[B2GP-PLYP-D3(BJ)//ωB97X-D3(BJ)] electron-induced ion-pair dissociation of gaseous Ir(CO)(PF3) into CO⁺ and Ir(PF3)⁻ (remark: not checked against measurements; includes a large, rough spin-orbit shift; a ground state's spin is unsure): thermodynamic threshold energy at 0 K = 14.65 eV
[HSE06 on r²SCAN geometries] amorphous InGaZnO4 of low density (4.75 g/cm³), 24 Ga atoms, defect-free, quenched sample 2 (remark: such values missed their lab check; a learned potential made the glass): absolute gallium-71 quadrupolar coupling C_Q averaged over all gallium atoms = 19.4 MHz
[r²SCAN+rVV10//rev-vdW-DF2] Ni(CH2CHCH2)Cp adsorbed on Al/Ni-terminated NiAl(110) precovered with 12.8 Al per nm², lateral cell area: 0.94 nm² (remark: the same calculation in rev-vdW-DF2 missed its lab check on clean surfaces; it binds differently on the clean surface): adsorption energy difference from the bare surface (positive if weaker) = -0.11 eV
[r2SCAN meta-GGA] gallium(III) nitride (GaN) in P63mc, interstitial Ni at the threading mixed (a+c) dislocation, Burgers vector b = 1/3⟨11-23⟩, ξ ∥ [0001], glide plane (1-100), most stable core structure found, defect spacing of 10.4 Å along the dislocation line (remark: this method missed its lab check in Si; the core shifts or is rebuilt, so it depends on the defects' spacing; may not be converged with the cell's size; the clean core glided as it trapped holes): defect–dislocation binding energy at EF = EV + 0.5 eV, positive for attraction = 4.24 eV, defect–dislocation binding energy at EF = EV + 1.99 eV, positive for attraction = 4.60 eV
[RPBE] pseudomorphic Au film on Pt(111) (remark: the same calculation in r2SCAN+rVV10 missed its lab check on wetting): film growth energy per atom for ML 1 with unstrained bulk metal as the reference (negative sign = wetting) = -0.26 eV, energy change per atom on transferring metal from its unstrained bulk to monolayer 2 = -0.03 eV, energy change per atom on transferring metal from its unstrained bulk to monolayer 3 = 0.04 eV, areal energy cost of depositing the first monolayer from the bulk metal (negative if favorable) = -0.60 J/m², average energy per atom to desorb the whole first monolayer as free atoms = 2.72 eV, energy of the substrate-capped first monolayer relative to the uncapped overlayer, per film atom = 0.28 eV
[RPBE//rev-vdW-DF2] C2H4 adsorbed on Si-terminated hexagonal MoSi2(10-11) (remark: the same calculation in rev-vdW-DF2 missed its lab check on binding energies): harmonic free energy of adsorption at 10 Pa and 200 °C = 0.38 eV, harmonic free energy of adsorption at 10 Pa and 300 °C = 0.64 eV, harmonic free energy of adsorption at 10 Pa and 400 °C = 0.89 eV
[harmonic transition-state theory on r²SCAN+rVV10//rev-vdW-DF2] the reaction Mo(PhEt)2* → Mo(cyclo[C(CHCH3)CHCHCHCHCH])(PhEt)* + H* on Mo(110) precovered with 9.1 O per nm², 1.75 nm² cell, PhEt: ethylbenzene (remark: the same calculation in rev-vdW-DF2 missed its lab check on clean surfaces' barriers; any barrier to entering the layer is left out): base-10 logarithm of the reaction probability per incident gas molecule at 300 °C, if not blocked by the layer = 0.0
[B2GP-PLYP-D3(BJ)//ωB97X-D3(BJ)] the gas-phase dissociative ionization e⁻ + TeCl(OMe) → Te(OMe)⁺ + Cl + 2 e⁻ (remark: not checked against measurements): thermodynamic threshold energy at 0 K = 10.91 eV
[r²SCAN+rVV10] Si(100)-(2×1):Br with one Br on each dimer atom, etch step (*Si)2SiBr2 + H(g) → (*Si)SiHBr2 + *Si• (H• breaking the Si-Si back bond; once the site has reacted with 1 Br2), A = 1.18 nm² per surface cell (remark: not checked against measurements; includes the strain of a crowded layer; one ligand starts as a bridge to another atom; other bonds change too): reaction energy from the separated reactants to the product = -1.86 eV
[HSE06 hybrid DFT] interstitial fluorine in amorphous indium gallium zinc oxide (In:Ga:Zn = 3:2:1), at a site where it rests at charge -1 as a fluoride ion, with F bonded to In at 2.11 Å, Zn at 2.23 Å, In at 2.28 Å, Zn at 2.37 Å, Fermi level at the conduction band minimum, against ½F2 (remark: a learned potential made the glass; not checked against measurements; one site in one model): E_form, charge state -1 = -2.51 eV
[r²SCAN+rVV10] amorphous SiO2 surface with 4.1 OH groups per square nanometer, reaction O-H* + WF6 → O-WF5* + HF (first ligand exchange), lateral cell size 1.45 nm² (remark: one patch of a glass that a learned potential made): Δμ⊥ per cell after the step vs. the surface before it (positive outward, any gas product removed) = -0.24 e Å
[HSE06 on r²SCAN+rVV10 geometries] a free-standing (112) film of 5 cation layers cut from tetragonal (P42/nmc) HfO2, indexed on a 3.6 × 3.6 × 5.2 Å cell, bare, held to its symmetry (remark: not checked against measurements; keeps its phase only while its symmetry is held; the k-mesh can miss a band edge): VBM depth below the mean vacuum level of the two faces = 6.15 eV, electron affinity E_vac − EC (avg. of both sides) = 1.41 eV, calculated band gap Eg (counting any surface states) = 4.74 eV
[transition-state theory on r²SCAN+rVV10] bare Ru(0001) surface, reaction [C2H5O]* + Ru(chd)(CO)3 → [C2H5O]Ru(chd)(CO)2* + CO (Ru(chd)(CO)3 = tricarbonyl(1,3-cyclohexadiene)ruthenium) at a full inhibitor layer of ethanol (bound by EtOH → C2H5O* + ½ H2; 5.7 per nm²), less one molecule per cell,, at a gas pressure of 10 Pa, in a 1.57 nm² simulation cell (remark: not checked against measurements; a spectator ligand has slipped on or left its metal; from a constrained structure, not a true saddle; the top may be a constrained point on the way into the layer; with estimated vibrations): base-10 logarithm of the per-site net rate in s⁻¹ at 150 °C, assuming no competing reactions = -7.2, base-10 logarithm of the per-site net rate in s⁻¹ at 250 °C, assuming no competing reactions = -6.3, base-10 logarithm of the per-site net rate in s⁻¹ at 350 °C, assuming no competing reactions = -5.6
[rev-vdW-DF2//r²SCAN+rVV10] bare TiN(100) slab, full inhibitor layer of acetylacetone (enol) (bound by Hacac → C5H7O2* + ½ H2), 1.78 nm² supercell, coverage of 3.4 molecules/nm² (remark: r2SCAN+rVV10 missed its lab check on layers' densities and losses; its electronic state is in doubt): average energy change of the reaction per molecule = -1.92 eV, ΔE for re-adding the most weakly bound molecule to the layer = -1.67 eV
[ωB97X-D3(BJ)] gaseous GeH3(SMe)⁻, doublet, anion of: (methanethiolato)germane (remark: the ion is at best metastable): largest H–Ge–S bond angle = 157 degrees
[r²SCAN+rVV10] amorphous Al2O3 with 7.2 OH per nm², surface O atom (bonded to H and 2 Al; donating an H bond to Br; 2.4 Å below the adsorbate-free surface's top heavy atom) beside reacted HBr (split into Br (with no bond to the surface) and H (on O)), coverage 0.90 per nm² (remark: one small patch, and a learned potential made the glass; the surface is metastable, as it has a lower form; other products may be lower): r(O-H) = 1.00 angstrom, min. O-Al bond distance = 1.78 angstrom, largest bonded O–Al distance = 1.80 angstrom, H···A contact length of the donated hydrogen bond (A = Br) = 2.17 angstrom
[r2SCAN meta-GGA] table salt (NaCl) in Fm-3m, brittle cleavage parallel to the (110) crystallographic plane, interlayer spacing 1.98 Å at the cut, mixed Na/Cl termination on both faces: rigid decohesion energy at an opening of 0.15 Å = 0.018 J/m², rigid decohesion energy at an opening of 0.3 Å = 0.068 J/m², rigid decohesion energy at an opening of 0.45 Å = 0.131 J/m², rigid decohesion energy at an opening of 0.54 Å = 0.173 J/m², rigid decohesion energy at an opening of 0.6 Å = 0.204 J/m², rigid decohesion energy at an opening of 0.8 Å = 0.301 J/m²
[rev-vdW-DF2] decomposition of adsorbed CHCHCCCHCHCC to adsorbed CCCHCHCC and adsorbed C2H2 on Al/Ir-terminated IrAl(110) (remark: this method missed its lab check): activation barrier relative to the adsorbed reactant = 1.46 eV
[r2SCAN meta-GGA] tantalum mononitride (TaN) in P-6m2, brittle cleavage parallel to the (11-22) crystallographic plane, WC-type, cleaved between atomic planes spaced 1.03 Å apart, both surfaces Ta/N-terminated: rigid decohesion energy at an opening of 1.05 Å = 5.002 J/m², rigid decohesion energy at an opening of 1.4 Å = 6.040 J/m², rigid decohesion energy at an opening of 1.9 Å = 6.708 J/m², rigid decohesion energy at an opening of 2.6 Å = 7.111 J/m², rigid decohesion energy at an opening of 3.6 Å = 7.381 J/m², energy per unit area to pull the two halves far apart without relaxation = 7.530 J/m²
[rev-vdW-DF2//r²SCAN+rVV10] fluorinated (-111) facet of m-ZrO2 carrying 18.0 F per square nanometre, reaction Zr* + 4 F* + HBr(g) → Zr vacancy + ZrF3Br(g) + HF(g) at a top Zr atom (originally bonded to already come out onto the surface, 6.4 Å from its site, and has 6 F), rebuilt surface geometry, in-plane cell area 1.33 nm² (remark: r2SCAN+rVV10 missed its lab check on which materials etch; the surface has many rebuilt forms, and lower ones may exist; the surface is metastable, as it has a lower form): ΔE_rxn per atom removed (overall reaction) = 2.24 eV
[r2SCAN meta-GGA] interstitial Ge in a-SiCN:H with 39 at.% H, charge state +1, EF at midgap, averaged over the lowest-energy site of each cell (remark: not checked against measurements; the glass is a bond-switching model): heat of solution relative to bulk Ge = 2.61 eV, solution energy (atomic Ge reference) = -1.26 eV
[harmonic transition-state theory on rev-vdW-DF2] decomposition step of surface-bound cyclic CH(SiCl2)CHCHCHCH to cyclic CH(SiCl)CHCHCHCH plus adsorbed Cl on Co/Si-terminated CoSi2(110) (remark: this method missed its lab check on barriers): log₁₀ of the forward rate constant kf (s⁻¹) at 200 °C = 9.6, log₁₀ of the forward rate constant kf (s⁻¹) at 300 °C = 10.3, log₁₀ of the forward rate constant kf (s⁻¹) at 400 °C = 10.8, log10 of the reverse rate constant in s⁻¹ at 300 °C, per site at unit coverages = 12.2
[ωB97X-D3(BJ)] gaseous Pd(OAc)2⁻, doublet, anion of: bis(acetato)palladium: Pd Hirshfeld charge = 0.45 e, Hirshfeld charge on each acetato ligand = -0.72 e, integrated spin density on the Pd atom (Hirshfeld partitioning) = 0.84, Hirshfeld spin population on each acetato ligand = 0.08
[r²SCAN-D4/SMD//B3LYP-D4 with 12 explicit outer waters] aqueous equilibrium [Ag(NH3)2]⁺ + NH3 ⇌ [Ag(NH3)3]⁺ (remark: the same calculation in ωB97M-V/SMD missed its lab check; the method's mean absolute error on like measurements is 1.9 log units): decadic logarithm of the complexation constant at 25 °C = 0.2
[DD-RSH-CAM] B4C in Cm, interstitial Ti: d_min(Ti–C), q = +4 = 1.90 angstrom, d_min(Ti–B), q = +3 = 2.07 angstrom, d_min(Ti–B), q = +2 = 2.01 angstrom, d_min(Ti–C), q = +1 = 1.99 angstrom, d_min(Ti–B), q = 0 = 1.94 angstrom, d_min(Ti–B), q = -1 = 1.96 angstrom
[rev-vdW-DF2] bond scission of adsorbed CH3CHCHC that gives CH2CHCHC* and H* on iridium (211) (remark: this method missed its lab check): activation barrier relative to the adsorbed reactant = 0.52 eV
[rev-vdW-DF2] solid Ba(C13H25N2)2 (C13H25N2 has SMILES CC(=CC(C)=NC(C)(C)C)[N-]C(C)(C)C), crystalline molecular solid, P21/c symmetry, primitive-cell Z = 4: density ρ = 1.297 g cm⁻³, unique-axis cell parameter = 11.713 angstrom
[harmonic transition-state theory on RPBE//rev-vdW-DF2] the reaction P2* → 2 P* on Si-terminated TaSi2(10-12) (remark: the surface itself rearranges): log₁₀ of the forward rate constant kf (s⁻¹) at 200 °C = 7.2, log₁₀ of the forward rate constant kf (s⁻¹) at 300 °C = 8.2, log₁₀ of the forward rate constant kf (s⁻¹) at 400 °C = 8.9
[r²SCAN with half a core hole] amorphous Ga2O3, O atom (neighbours Ga at 1.86 Å (which has 4 O), Ga at 1.87 Å (5 O), Ga at 1.93 Å (5 O)), defect-free, quenched sample 4, 1 eV broadening, energy scale calibrated to ZnO's measured peak (remark: not checked against measurements; a learned potential made the glass): O K-edge σ_abs at peak 1 of 2 = 1.42 Mb, O K-edge XAS peak cross-section (peak 2 of 2) = 1.07 Mb
[ωB97M-V without VV10//ωB97X-D3(BJ)] gaseous RuO2(OH), name: hydroxodioxoruthenium (remark: not checked against measurements): mean electronic polarisability at zero frequency = 6.96 Å3
[LAK + Boltzmann transport with a constant relaxation time] tetragonal ZnNi, structure optimized with r2SCAN (remark: the same calculation in r2SCAN missed its lab check on Hall coefficients for a constant mean free path; so anisotropic that a polycrystal's value can lie far from the mean): weak-field ordinary Hall coefficient at 295 K with the magnetic field along the a axis = -0.121 ×10⁻¹⁰ m³/C, low-field ordinary Hall coeff. (295 K, B ∥ c, n-type negative) = 1.46 ×10⁻¹⁰ m³/C, 295 K ordinary Hall coeff. (low field, avg. over directions, − for electrons, + for holes) = 0.408 ×10⁻¹⁰ m³/C
[r²SCAN-D4/SMD//B3LYP-D4 with no outer waters] aqueous conversion of [V(OH)3(H2O)3] (octahedral, triplet) to [V(OH)3(H2O)2] (trigonal bipyramidal, triplet), stoichiometry completed with H₂O(l) (remark: not checked against measurements): standard Gibbs free energy change at 25 °C = -17.8 kJ/mol